Fe2CoPt6Ni3 (C2/m) was studied in PBEsol+SOC, where its magnetic moment per atom equals 1.05 μ_B/atom.

Within DFT-r2SCAN, tetragonal calcium ferrate(VI) (No. 88) is found to have a magnetic moment per atom of 0.00 μ_B/atom.

Within DFT-HSE06, FeC2N2Se2 (C2/m) (remark: not the ground state) is found to have a magnetic moment per atom of 0.57 μ_B/atom.

orthorhombic Fe5Ru (No. 65) was studied in v2-sregTM, where its magnetic moment per atom equals 2.16 μ_B/atom.

Within DFT (LDA), tetragonal VAl2F4 (No. 139) (on the lattice of VTl2F4) is found to have a magnetic moment per atom of 0.30 μ_B/atom.

Within DFT-r2SCAN, Mn3HgS2Te2 (P3m1) (remark: not the ground state) is found to have a magnetic moment per atom of 1.88 μ_B/atom.

Ba2CoSn (R3m) was studied in DFT (LDA), where its magnetic moment per atom equals 0.00 μ_B/atom.

Within DFT-r2SCAN, CdCo3O4 (R-3m) (remark: not the ground state) is found to have a magnetic moment per atom of 1.12 μ_B/atom.

Within PBEsol+SOC, triclinic RhO2F6 (No. 2) is found to have a magnetic moment per atom of 0.11 μ_B/atom.

Within DFT-PBEsol, orthorhombic CoRhFeGa (No. 47) is found to have a magnetic moment per atom of 1.12 μ_B/atom.

Within v2-sregTM, tetragonal TaVTi4Ga2 (No. 139) (+2% biaxial strain in the (001) plane, other dimensions held) is found to have a magnetic moment per atom of 0.26 μ_B/atom.

Within DFT-r2SCAN, tetragonal erbium oxyfluoride (No. 129) is found to have a magnetic moment per atom of 1.00 μ_B/atom.